Simulation summary

r2SCAN+rVV10 predicts that the SiF₄/β-Ga₂O₃(010) adsorption system, bare surface (intact molecule, surface coverage 0.73 nm^-2) (remark: not checked against measurements; the surface is metastable, as it has a lower form; at best metastable, as a reacted form is lower in r2SCAN+rVV10) has an adsorption energy (negative if bound) of -2.26 eV.
transition-state theory on HSE06-D3(BJ)//r2SCAN+rVV10 predicts that the reaction O-Cr(C5H5)* + H2O → O-Cr(OH)* + CpH (co-reactant's ligand exchange; following O-H* + CrCp2 → O-Cr(C5H5)* + CpH; the grafted Cr is bonded to one O and one OH of the surface) on α-cristobalite SiO2(101) with 4.9 single silanols per nm² (1.63 nm² cell) (remark: r2SCAN+rVV10 missed its lab check on barriers; a lower path may exist; the products lie above the transition state) has a log10 of the rate of crossing the barrier in s⁻¹ (from the gas at 1 Torr, per free site, 100 °C) of -1.7, a log10 of the rate of crossing the barrier in s⁻¹ (from the gas at 1 Torr, per free site, 200 °C) of -1.2, a log10 of the rate of crossing the barrier in s⁻¹ (from the gas at 1 Torr, per free site, 300 °C) of -0.8, a log10 of the rate of crossing the barrier in s⁻¹ (from the gas at 1 Torr, per free site, 400 °C) of -0.6, a log10 of the rate constant of crossing the barrier in s⁻¹ (from the adsorbed state, 100 °C) of -0.7 and a log10 of the rate constant of crossing the barrier in s⁻¹ (from the adsorbed state, 200 °C) of 2.0.